Relaxed structures from a DFT study of Hf on Ga's site near the interface of amorphous HfO2 on amorphous InGa3Zn2O8

They can include metastable forms and reference structures, such as a clean host or a free molecule. Learned potentials proposed many of the starting structures, and made any amorphous part.

A periodic cell (Ga29Hf41In10O160Zn20, charge +1), relaxed in r2SCAN:
260
Lattice="11 0 0 0 11 0 0 0 25.96" pbc="T T T"
O 6.249 8.417 0.01
Ga 0.848 4.86 0.19
O 0.606 1.351 0.381
Ga 1.786 9.384 0.559
O 4.265 0.007 0.658
O 4.491 5.755 0.751
O 0.443 8.14 0.849
O 10.26 5.863 0.949
O 3.415 8.471 0.919
Zn 4.757 1.905 0.977
In 9.72 2.463 1.089
O 7.701 9.972 1.3
Zn 7.272 0.862 1.683
O 1.805 5.542 1.678
O 7.158 5.878 1.722
Zn 7.069 7.995 1.771
In 9.785 9.822 1.806
O 1.038 10.409 1.95
Ga 1.393 1.321 2.122
O 6.215 2.643 2.119
Zn 5.671 4.59 2.07
Ga 4.476 9.791 2.083
O 3.144 2.049 2.169
Ga 0.484 6.811 2.263
O 0.572 3.058 2.373
O 9.005 7.792 2.36
O 9.322 0.88 2.464
Ga 8.874 5.659 2.542
In 3.442 6.781 2.491
O 8.913 3.765 2.574
Zn 2.595 3.858 2.694
O 5.211 8.104 2.857
O 5.765 0.079 2.96
O 1.683 7.903 3.141
O 4.2 4.889 3.379
O 3.339 10.196 3.484
Zn 7.543 2.883 3.592
O 10.578 5.841 3.574
Zn 4.052 1.039 3.686
Ga 1.499 9.704 3.731
Ga 0.113 4.09 3.866
O 10.293 9.677 3.984
O 1.157 0.8 4.079
O 8.177 6.088 4.338
Ga 6.751 10.692 4.44
In 10.07 0.826 4.491
In 9.083 7.985 4.507
O 1.844 4.225 4.588
Ga 5.497 7.946 4.689
O 7.128 8.93 4.665
O 8.008 1.022 4.922
O 3.354 6.859 4.855
O 10.194 3.002 5.041
O 6.58 3.551 5.073
O 3.685 2.016 5.242
Ga 3.411 5.033 5.161
Ga 7.129 5.202 5.505
O 5.786 6.429 5.642
O 1.605 9.357 5.59
O 5.854 0.267 5.946
In 1.894 1.355 6.001
Ga 2.713 8.026 6.072
Zn 5.046 2.934 6.164
O 4.526 8.727 6.265
O 9.789 7.95 6.5
O 10.795 0.397 6.585
Ga 7.408 1.18 6.731
Zn 0.028 9.409 6.689
Ga 10.392 3.417 6.808
O 4.031 4.535 6.854
Ga 4.698 10.412 7.057
O 1.037 2.746 7.313
O 7.772 5.189 7.268
Zn 5.49 7.222 7.348
O 3.01 0.083 7.367
O 10.39 5.119 7.466
O 6.269 2.358 7.581
O 9.035 2.371 7.598
O 2.073 7.39 7.681
Hf 8.944 6.733 7.848
O 7.256 7.929 7.771
O 8.266 10.831 7.75
Ga 9.865 0.693 8.197
Zn 0.972 5.857 8.191
O 5.712 10.482 8.591
In 7.617 3.627 8.726
Ga 7.352 9.496 8.723
O 0.445 9.786 8.661
Ga 4.123 4.604 8.782
O 4.529 6.644 8.879
Ga 2.217 10.36 8.869
Zn 1.692 2.632 9.042
O 3.692 2.808 9.146
Zn 5.398 1.549 9.17
O 10.508 6.913 9.286
Ga 2.853 7.397 9.433
O 3.503 9.19 9.496
O 5.883 4.536 9.642
O 2.378 5.437 9.589
O 8.161 6.458 9.851
O 1.911 0.763 9.978
O 9.872 0.935 10.039
Ga 10.824 8.684 10.045
O 8.95 9.178 9.976
O 7.125 2.044 10.104
In 6.159 6.566 10.243
O 6.429 8.767 10.354
O 8.935 3.991 10.543
Ga 9.667 5.7 10.555
Ga 4.874 9.89 10.626
O 1.501 7.909 10.671
O 4.83 0.705 10.801
O 1.092 3.148 10.781
Ga 8.288 0.971 11.018
Zn 0.461 0.401 11.14
In 3.272 1.957 11.219
Ga 1.842 4.799 11.405
Ga 7.945 8.949 11.531
Zn 7.189 3.432 11.587
O 3.51 3.974 11.718
O 10.988 5.364 11.728
O 0.027 9.55 11.838
O 4.996 6.642 11.915
In 10.278 3.108 12.106
O 7.694 10.656 12.178
O 4.692 9.386 12.376
Ga 1.188 8.008 12.52
O 8.295 2.061 12.553
Ga 4.684 5.002 12.579
O 10.948 1.231 12.815
O 2.127 6.261 12.849
O 2.779 0.859 12.916
O 7.727 7.758 12.864
O 6.254 4.165 12.998
Zn 5.792 8.003 13.162
O 1.229 3.647 13.377
O 10.657 7.411 13.466
Zn 10.372 10.365 13.475
Zn 3.551 10.182 13.606
O 9.677 4.21 13.829
Hf 0.272 5.491 13.912
O 2.186 8.607 14.025
Hf 7.399 0.833 14.118
Hf 1.546 1.846 14.131
O 4.294 5.195 14.422
Zn 8.947 7.464 14.437
O 5.714 2.027 14.721
Hf 3.219 6.911 14.723
O 8.91 10.662 14.707
O 5.006 7.899 14.913
O 0.553 10.796 15.034
Hf 5.771 4.015 15.082
O 6.122 10.595 15.251
O 8.439 2.125 15.359
O 1.687 5.669 15.391
O 3.004 2.387 15.497
O 3.33 10.542 15.502
O 7.346 5.076 15.63
O 10.09 5.935 15.64
O 0.359 2.188 15.763
Hf 9.152 4.08 15.844
O 8 8.007 15.99
Hf 9.926 0.831 16.11
Hf 4.585 0.974 16.122
Hf 1.597 9.455 16.146
Hf 6.169 8.856 16.424
O 2.768 7.696 16.587
O 0.036 8.103 16.689
O 5.408 3.935 17.052
O 10.96 4.108 17.077
Hf 0.693 6.196 17.102
Hf 1.818 2.981 17.155
O 5.509 7.164 17.535
O 10.114 10.366 17.485
O 5.945 1.187 17.604
O 8.434 4.232 17.743
Hf 9.15 8.474 17.692
Hf 6.84 5.579 17.834
O 9.515 1.811 17.882
O 3.493 1.865 17.886
O 4.938 9.698 17.916
O 7.49 9.65 17.895
O 2.135 10.126 17.872
O 2.19 4.811 18.019
Hf 3.705 8.054 18.446
O 1.04 1.788 18.565
O 8.254 6.834 18.612
Hf 5.264 2.812 18.821
Hf 10.059 3.627 18.923
O 10.753 5.752 18.916
O 1.667 7.493 18.963
Hf 6.398 10.916 19.209
Hf 10.059 0.392 19.252
Hf 2.666 0.498 19.322
O 6.096 4.723 19.462
O 10.137 8.434 19.509
O 3.851 6.43 19.669
O 6.91 2.071 19.794
Hf 1.781 5.604 19.929
O 4.62 0.923 19.982
O 3.246 9.406 20.076
O 8.344 10.79 20.101
O 0.77 10.774 20.172
O 0.728 3.891 20.334
O 8.863 4.527 20.286
O 4.166 3.435 20.439
Hf 9.459 6.509 20.442
O 9.859 2.06 20.453
Hf 0.968 8.76 20.495
O 6.116 9.737 20.915
O 2.351 1.592 21.133
Hf 4.731 5.315 21.204
Hf 7.58 3.264 21.272
O 0.401 6.792 21.259
O 8.027 7.679 21.291
Hf 0.547 2.273 21.535
O 2.651 5.597 21.752
Hf 8.079 9.624 21.792
Hf 4.354 9.044 21.871
O 10.244 9.461 21.912
Hf 4.191 2.01 22.012
O 6.628 4.906 22.005
O 5.272 7.179 22.019
O 2.27 8.442 22.14
O 6.206 2.148 22.497
O 9.135 5.754 22.493
O 4.219 10.964 22.52
O 8.687 2.817 22.913
O 4.224 3.977 22.909
Hf 7.22 6.687 22.954
O 0.471 3.473 23.123
Hf 1.617 6.771 23.08
O 0.412 0.935 23.231
O 7.15 8.723 23.464
O 8.643 10.765 23.464
Hf 10.635 10.153 23.721
Hf 9.656 4.368 23.843
O 3.155 1.721 24.014
O 0.324 8.216 23.964
O 4.25 8.925 24.018
Hf 7.088 2.221 24.397
O 3.079 6.366 24.414
O 0.293 5.799 24.509
O 5.771 5.975 24.479
Hf 3.909 10.865 24.558
O 6.061 0.328 24.691
Hf 1.257 2.182 24.668
Hf 4.124 4.492 24.793
O 8.424 6.664 24.756
O 8.012 3.97 25.02
O 1.908 10.316 24.959
Hf 7.476 9.956 25.126
O 5.411 3.018 25.398
Hf 10.171 7.367 25.382
Hf 4.605 7.464 25.371
O 10.654 3.513 25.519
O 2.312 3.828 25.483
O 9.576 9.433 25.474
Zn 7.197 5.507 25.816
O 8.201 1.323 25.879

A periodic cell (Ga29Hf41In10O160Zn20, charge +1), relaxed in HSE06:
260
Lattice="11 0 0 0 11 0 0 0 25.96" pbc="T T T"
O 6.202 8.462 0.047
Ga 0.9 4.88 0.109
O 0.633 1.367 0.4
Ga 1.775 9.398 0.546
O 4.274 0.004 0.654
O 4.504 5.768 0.754
O 10.267 5.897 0.862
O 0.351 8.203 0.901
O 3.381 8.464 0.901
Zn 4.772 1.9 0.97
In 9.777 2.443 1.084
O 7.787 9.935 1.287
O 1.783 5.561 1.625
Zn 7.319 0.832 1.678
O 7.167 5.826 1.754
Zn 7.04 8.003 1.786
In 9.831 9.833 1.789
O 1.093 10.42 1.954
Ga 1.427 1.319 2.142
O 6.222 2.63 2.13
Zn 5.649 4.561 2.064
Ga 4.488 9.782 2.062
O 3.167 2.055 2.179
Ga 8.98 5.649 2.257
Ga 0.507 6.818 2.259
O 0.598 3.047 2.413
O 9.346 0.892 2.471
O 8.948 3.788 2.528
In 3.454 6.763 2.455
O 8.903 7.675 2.453
Zn 2.574 3.856 2.714
O 5.191 8.086 2.848
O 5.81 0.047 2.93
O 1.718 7.872 3.139
O 4.182 4.897 3.369
Zn 7.569 2.923 3.547
O 10.494 5.82 3.482
O 3.38 10.191 3.476
Zn 4.087 1.034 3.683
Ga 1.549 9.691 3.721
Ga 0.093 4.099 3.877
O 10.322 9.664 3.894
O 1.185 0.774 4.097
Ga 6.753 10.635 4.43
In 10.099 0.808 4.496
In 9.089 8.042 4.511
O 1.824 4.347 4.566
O 7.085 8.863 4.649
Ga 5.411 7.892 4.697
O 3.443 6.886 4.872
O 8.043 0.906 4.956
O 10.208 2.976 5.032
O 6.639 3.572 5.048
O 3.702 2.017 5.237
Ga 3.433 5.041 5.168
O 8.625 6.194 5.38
O 5.869 6.4 5.62
O 1.68 9.339 5.57
Ga 7.173 5.139 5.691
O 5.841 0.209 5.922
In 1.951 1.287 6.021
Ga 2.743 7.998 6.125
Zn 5.089 2.907 6.171
O 4.566 8.658 6.331
O 9.855 8.168 6.466
O 10.837 0.423 6.586
Ga 7.416 1.042 6.749
Zn 0.16 9.477 6.733
Ga 10.466 3.327 6.808
O 4.097 4.528 6.837
Ga 4.735 10.351 7.084
O 1.125 2.71 7.295
O 3.042 0.018 7.396
O 10.501 5.068 7.363
Hf 9.076 6.616 7.409
Zn 5.618 7.165 7.372
O 7.678 5.098 7.495
O 6.312 2.271 7.562
O 9.1 2.327 7.614
O 2.043 7.378 7.703
O 8.31 10.753 7.777
O 7.384 7.712 8.075
Ga 9.887 0.653 8.223
Zn 0.928 5.847 8.33
O 5.788 10.405 8.565
O 0.452 9.826 8.705
In 7.653 3.499 8.776
Ga 4.195 4.614 8.808
Ga 7.428 9.417 8.835
O 4.56 6.616 8.88
Ga 2.244 10.35 8.932
Zn 1.76 2.632 9.044
Zn 5.44 1.468 9.167
O 3.758 2.82 9.152
O 10.23 6.888 9.218
Ga 2.857 7.365 9.445
O 2.387 5.431 9.611
O 3.486 9.148 9.56
O 5.941 4.547 9.706
O 1.955 0.776 10.001
Ga 10.741 8.68 10.022
O 9.885 0.968 10.054
O 7.136 1.975 10.129
O 8.939 9.289 10.094
In 6.253 6.567 10.244
O 6.41 8.779 10.436
O 8.853 4.111 10.5
O 1.372 7.824 10.606
O 1.068 3.147 10.749
Ga 9.549 5.83 10.672
Ga 4.864 9.833 10.703
O 4.813 0.646 10.772
Ga 8.3 0.888 11.044
Zn 0.475 0.428 11.145
O 8.121 6.827 11.077
In 3.331 1.96 11.223
Ga 1.821 4.766 11.433
Zn 7.201 3.432 11.602
Ga 7.943 8.765 11.644
O 3.509 3.973 11.712
O 10.961 5.327 11.702
O 0.079 9.57 11.844
O 5.035 6.643 11.911
In 10.258 3.125 12.051
O 7.69 10.625 12.214
O 4.542 9.34 12.412
O 8.331 2.058 12.525
Ga 1.14 8.004 12.495
Ga 4.69 5.016 12.559
O 10.969 1.269 12.823
O 2.101 6.286 12.83
O 2.802 0.918 12.93
O 6.205 4.103 13.01
Zn 5.705 8.021 13.218
O 1.257 3.694 13.333
O 7.612 8.159 13.321
O 10.598 7.393 13.419
Zn 10.38 10.383 13.47
Zn 3.448 10.194 13.631
O 9.694 4.18 13.825
Hf 0.242 5.502 13.88
Hf 7.41 0.779 14.105
Hf 1.55 1.911 14.109
O 2.108 8.595 14.051
O 4.281 5.208 14.404
Zn 8.922 7.438 14.534
O 5.724 2.005 14.739
Hf 3.175 6.904 14.717
O 8.925 10.66 14.734
O 4.924 7.904 14.985
Hf 5.734 3.996 15.073
O 0.539 10.791 15.054
O 8.463 2.11 15.349
O 6.118 10.589 15.269
O 1.653 5.662 15.371
O 3.017 2.405 15.503
O 3.294 10.549 15.529
O 7.329 5.03 15.622
O 10.072 5.923 15.624
O 0.388 2.195 15.759
Hf 9.136 4.061 15.828
Hf 9.942 0.834 16.105
Hf 4.594 0.95 16.124
O 7.959 7.88 16.153
Hf 1.57 9.443 16.156
Hf 6.166 8.84 16.431
O 2.703 7.665 16.6
O 10.992 8.093 16.71
O 5.405 3.962 17.063
O 10.957 4.106 17.075
Hf 0.675 6.187 17.081
Hf 1.824 2.975 17.152
O 10.111 10.372 17.499
O 5.95 1.204 17.61
O 5.492 7.179 17.573
O 8.448 4.266 17.747
Hf 9.134 8.483 17.741
Hf 6.851 5.604 17.821
O 9.534 1.831 17.88
O 3.498 1.861 17.887
O 4.934 9.714 17.899
O 7.485 9.679 17.896
O 2.148 10.073 17.898
O 2.176 4.816 18.01
Hf 3.689 8.072 18.43
O 1.055 1.759 18.56
O 8.246 6.837 18.692
Hf 5.275 2.825 18.805
Hf 10.061 3.646 18.918
O 10.761 5.756 18.925
O 1.667 7.503 18.989
Hf 10.082 0.418 19.244
Hf 6.409 10.931 19.196
Hf 2.679 0.485 19.311
O 6.116 4.733 19.459
O 10.139 8.422 19.544
O 3.843 6.433 19.66
O 6.913 2.088 19.802
Hf 1.788 5.614 19.912
O 4.632 0.931 19.984
O 3.278 9.412 20.081
O 8.362 10.802 20.095
O 0.782 10.778 20.177
O 0.749 3.89 20.324
O 8.892 4.528 20.324
O 4.191 3.441 20.433
O 9.889 2.071 20.45
Hf 9.463 6.515 20.454
Hf 0.97 8.765 20.492
O 6.136 9.744 20.901
O 2.378 1.581 21.129
Hf 4.74 5.327 21.174
Hf 7.566 3.288 21.268
O 0.411 6.793 21.275
O 8.051 7.692 21.331
Hf 0.582 2.277 21.511
O 2.666 5.601 21.742
Hf 8.082 9.643 21.78
Hf 4.379 9.055 21.855
O 10.249 9.469 21.915
Hf 4.218 2.004 21.986
O 6.629 4.932 22.006
O 5.279 7.187 22.011
O 2.29 8.449 22.123
O 6.223 2.165 22.517
O 4.263 10.968 22.528
O 9.126 5.774 22.559
O 8.687 2.816 22.907
O 4.236 3.972 22.892
Hf 7.213 6.71 22.959
Hf 1.645 6.786 23.049
O 0.5 3.458 23.12
O 0.425 0.948 23.229
O 7.105 8.758 23.448
O 8.643 10.769 23.457
Hf 10.645 10.173 23.698
Hf 9.691 4.332 23.813
O 3.177 1.716 24.014
O 0.376 8.247 23.965
O 4.235 8.927 24.014
Hf 7.108 2.243 24.405
O 3.082 6.356 24.42
O 0.304 5.818 24.476
O 5.765 5.995 24.481
Hf 3.934 10.869 24.553
O 6.095 0.343 24.723
Hf 1.287 2.167 24.665
Hf 4.144 4.497 24.756
O 8.375 6.807 24.809
O 8.038 4.015 24.998
O 1.922 10.348 24.965
Hf 7.49 9.936 25.104
Hf 10.179 7.402 25.326
O 5.433 3.043 25.406
Hf 4.588 7.476 25.363
O 9.6 9.46 25.434
O 10.686 3.526 25.52
O 2.341 3.822 25.456
Zn 7.191 5.535 25.798
O 8.229 1.373 25.9

A periodic cell (Ga29Hf41In10O160Zn20, charge +1), relaxed in HSE06:
260
Lattice="11 0 0 0 11 0 0 0 25.96" pbc="T T T"
O 6.23 8.433 0.011
Ga 0.841 4.872 0.164
O 0.609 1.367 0.398
Ga 1.77 9.397 0.566
O 4.27 0.015 0.66
O 4.478 5.771 0.743
O 10.255 5.883 0.932
O 0.41 8.169 0.862
O 3.398 8.483 0.911
Zn 4.747 1.915 0.985
In 9.731 2.47 1.102
O 7.716 9.977 1.278
Zn 7.278 0.862 1.667
O 1.791 5.548 1.654
O 7.156 5.875 1.718
Zn 7.058 7.998 1.765
In 9.774 9.819 1.817
O 1.028 10.417 1.963
Ga 1.386 1.322 2.138
O 6.205 2.649 2.123
Zn 5.661 4.601 2.068
Ga 4.468 9.799 2.08
O 3.131 2.054 2.181
Ga 0.474 6.81 2.25
O 0.567 3.051 2.396
O 8.982 7.795 2.378
O 9.323 0.883 2.468
In 3.429 6.788 2.464
O 8.913 3.774 2.57
Ga 8.867 5.668 2.551
Zn 2.574 3.869 2.693
O 5.188 8.108 2.848
O 5.763 0.075 2.957
O 1.684 7.896 3.123
O 4.178 4.914 3.366
O 3.329 10.2 3.477
Zn 7.534 2.897 3.584
O 10.574 5.836 3.553
Zn 4.037 1.041 3.691
Ga 1.498 9.695 3.725
Ga 0.103 4.094 3.873
O 10.26 9.677 3.98
O 1.142 0.793 4.099
O 8.189 6.086 4.353
Ga 6.736 10.686 4.439
In 10.06 0.819 4.492
In 9.044 8.001 4.514
O 1.835 4.264 4.584
Ga 5.451 7.933 4.68
O 7.089 8.923 4.659
O 8.003 1 4.933
O 3.378 6.889 4.851
O 10.201 2.999 5.049
O 6.572 3.566 5.066
Ga 3.403 5.061 5.148
O 3.67 1.998 5.261
Ga 7.129 5.207 5.512
O 5.793 6.436 5.643
O 1.579 9.333 5.576
O 5.839 0.265 5.941
In 1.881 1.349 6.007
Ga 2.709 8.036 6.074
Zn 5.036 2.945 6.158
O 4.514 8.734 6.268
O 9.764 7.95 6.496
O 10.768 0.387 6.593
Ga 7.385 1.168 6.727
Zn 0.016 9.404 6.699
Ga 10.387 3.416 6.813
O 4.017 4.546 6.838
Ga 4.686 10.416 7.055
O 1.017 2.717 7.321
O 7.78 5.182 7.27
Zn 5.492 7.239 7.342
O 2.99 0.065 7.359
O 10.396 5.118 7.464
O 6.267 2.356 7.576
O 9.026 2.386 7.606
O 2.08 7.386 7.675
O 7.258 7.922 7.791
O 8.242 10.843 7.764
Hf 8.945 6.725 7.852
Ga 9.835 0.715 8.187
Zn 0.971 5.867 8.192
O 5.703 10.476 8.582
In 7.601 3.626 8.729
Ga 7.345 9.494 8.725
O 0.462 9.763 8.668
Ga 4.121 4.613 8.766
O 4.528 6.66 8.877
Ga 2.215 10.362 8.876
Zn 1.705 2.63 9.044
O 3.695 2.82 9.148
Zn 5.403 1.555 9.176
O 10.5 6.904 9.293
Ga 2.851 7.401 9.427
O 3.491 9.194 9.511
O 5.877 4.556 9.601
O 2.386 5.436 9.582
O 8.159 6.435 9.854
O 1.915 0.766 9.983
O 9.857 0.922 10.028
Ga 10.826 8.676 10.047
O 8.949 9.164 9.976
O 7.121 2.067 10.121
In 6.16 6.57 10.223
O 6.429 8.773 10.352
O 8.944 3.984 10.559
Ga 9.669 5.689 10.559
Ga 4.869 9.887 10.627
O 1.5 7.891 10.672
O 4.819 0.699 10.79
O 1.086 3.158 10.78
Ga 8.287 0.989 11.019
Zn 0.447 0.399 11.123
In 3.278 1.957 11.216
Ga 1.847 4.8 11.395
Ga 7.941 8.967 11.525
Zn 7.24 3.448 11.624
O 3.505 3.966 11.722
O 10.993 5.366 11.731
O 0.035 9.543 11.831
O 5.04 6.611 11.912
In 10.305 3.11 12.123
O 7.691 10.672 12.169
O 4.69 9.374 12.369
Ga 1.192 7.994 12.518
O 8.326 2.056 12.562
Ga 4.686 4.986 12.58
O 10.979 1.233 12.81
O 2.134 6.253 12.848
O 2.806 0.876 12.918
O 7.738 7.783 12.859
O 6.238 4.133 13.013
Zn 5.796 7.993 13.152
O 1.231 3.641 13.388
O 10.668 7.404 13.469
Zn 10.402 10.375 13.473
Zn 3.551 10.178 13.597
O 9.686 4.211 13.83
Hf 0.284 5.487 13.912
O 2.191 8.598 14.019
Hf 7.415 0.829 14.128
Hf 1.567 1.843 14.135
O 4.298 5.194 14.419
Zn 8.949 7.471 14.425
O 5.735 2.021 14.746
Hf 3.228 6.91 14.723
O 8.928 10.667 14.7
O 5.018 7.888 14.909
O 0.566 10.787 15.04
Hf 5.761 4.008 15.096
O 6.137 10.59 15.255
O 8.467 2.116 15.362
O 1.695 5.681 15.392
O 3.024 2.385 15.502
O 3.333 10.542 15.496
O 7.343 5.055 15.641
O 10.102 5.92 15.641
O 0.392 2.17 15.773
Hf 9.155 4.077 15.845
O 8.014 8.004 15.994
Hf 9.945 0.823 16.111
Hf 4.596 0.958 16.129
Hf 1.612 9.443 16.151
Hf 6.178 8.842 16.427
O 2.79 7.702 16.583
O 0.047 8.091 16.699
O 5.415 3.939 17.071
O 10.964 4.092 17.076
Hf 0.688 6.176 17.101
Hf 1.829 2.968 17.159
O 5.526 7.154 17.541
O 10.109 10.356 17.485
O 5.95 1.18 17.611
O 8.448 4.227 17.746
Hf 9.156 8.465 17.694
Hf 6.847 5.559 17.848
O 9.538 1.803 17.882
O 3.503 1.855 17.884
O 7.492 9.633 17.897
O 4.946 9.685 17.907
O 2.148 10.115 17.872
O 2.182 4.805 18.014
Hf 3.714 8.041 18.448
O 1.06 1.773 18.566
O 8.264 6.822 18.617
Hf 5.269 2.796 18.83
Hf 10.071 3.618 18.928
O 10.763 5.738 18.923
O 1.68 7.483 18.966
Hf 6.402 10.904 19.206
Hf 10.069 0.384 19.25
Hf 2.671 0.487 19.321
O 6.123 4.691 19.481
O 10.142 8.417 19.512
O 3.854 6.403 19.658
O 6.909 2.058 19.807
Hf 1.783 5.596 19.926
O 4.623 0.917 19.978
O 3.263 9.392 20.072
O 8.35 10.78 20.09
O 0.781 10.759 20.163
O 0.739 3.879 20.334
O 8.88 4.514 20.298
O 9.891 2.044 20.445
O 4.178 3.429 20.446
Hf 9.46 6.503 20.444
Hf 0.97 8.749 20.489
O 6.122 9.736 20.91
O 2.361 1.578 21.133
Hf 4.721 5.314 21.212
Hf 7.55 3.286 21.267
O 0.405 6.788 21.258
O 8.036 7.677 21.299
Hf 0.562 2.263 21.535
O 2.65 5.604 21.749
Hf 8.082 9.623 21.784
Hf 4.361 9.051 21.872
O 10.248 9.46 21.909
Hf 4.193 2.008 22.017
O 6.614 4.923 22.014
O 5.264 7.184 22.01
O 2.272 8.443 22.128
O 6.2 2.167 22.507
O 9.123 5.758 22.508
O 4.234 10.968 22.53
O 8.674 2.82 22.893
O 4.213 3.977 22.91
Hf 7.211 6.699 22.955
O 0.475 3.458 23.124
Hf 1.617 6.782 23.074
O 0.412 0.936 23.238
O 7.119 8.74 23.441
O 8.644 10.752 23.457
Hf 10.634 10.153 23.713
Hf 9.665 4.348 23.818
O 3.153 1.718 24.017
O 0.341 8.226 23.971
O 4.235 8.932 24.016
Hf 7.082 2.245 24.403
O 3.073 6.37 24.412
O 0.281 5.805 24.492
O 5.76 5.99 24.48
Hf 3.914 10.869 24.564
O 6.076 0.34 24.705
Hf 1.258 2.179 24.677
Hf 4.118 4.505 24.787
O 8.401 6.741 24.76
O 8.008 4.006 24.98
O 1.914 10.337 24.977
Hf 7.476 9.944 25.108
O 5.403 3.037 25.404
Hf 10.168 7.377 25.374
Hf 4.594 7.474 25.369
O 10.649 3.518 25.52
O 2.306 3.834 25.472
O 9.577 9.441 25.459
Zn 7.213 5.537 25.804
O 8.207 1.383 25.89
